Simulation summary

formula  space group  system  method  remark  result
TiCo  Cmcm  (001) surface, 6.0 Å film  r²SCAN+rVV10  -  surface energy γ 2.76 J m-2
UAg$_{2}$Tl$_{2}$Se$_{4}$(010) slab  #12  4.2 Å thick film  DFT-PBEsol  -  surface energy γ 0.46 J m-2
ordered Sc$_{8}$Se$_{0.5}$S$_{0.5}$  #189  -  DFT-PBEsol  -  density of states within about 0.4 eV of the Fermi energy 1.206 states/eV per atom; ΔH$_{mix}$ relative to Sc$_{8}$Se (P-62m) and Sc$_{8}$S (P-62m) 2.118 meV/atom
LiRhSe$_{2}$(10-10) slab  #164  13.0 Å thick film  PET-MAD-S 1.6 (machine-learned potential)  -  surface energy γ 0.79 J m-2
HfSTe  #164  Sb substitutional on Te, substituted fraction x = 1/8  PET-OMAD-S (machine-learned potential)  doubtful: it includes the strain energy of another functional's geometry  ΔE$_{sub}$ 1.32 eV
Sc$_{5}$ZrSb$_{6}$  #12  -  DFT-HSE06  doubtful: it includes the strain energy of another functional's geometry  E$_{f}$ -1.08 eV per atom
Ba$_{4}$Se$_{2}$IBr  #10  S substitutional on Se (site 2 of 2), substituted fraction x = 1/8  DFT-HSE06  -  density of states within about 0.4 eV of the Fermi energy 0.413 states/eV per atom
ScTiIrNi  F-43m  -  HISS+SOC  -  density of states within about 0.2 eV of the Fermi energy 0.459 states/eV per atom; average electron speed at the Fermi level 4.760 10⁵ m/s
pyrite-type lead dioxide(110) slab  -  7.6 Å thick film  DFT-PBEsol  -  ionization potential (IP) 7.00 eV
ordered AlP$_{0.4}$Sb$_{0.6}$(100) slab  #119  4.2 Å thick film  mBEEF  -  electron affinity (EA) 3.81 eV
Pd$_{5}$Ni(101) slab  #123  5.3 Å thick film  WC  doubtful: it includes the strain energy of another functional's geometry  surface energy γ 2.13 J m-2
MgIn$_{2}$Bi  #123  neutral Bi vacancy, simulation box of 32 atoms  DFT-r2SCAN  -  density of states within about 0.4 eV of the Fermi energy 0.454 states/eV per atom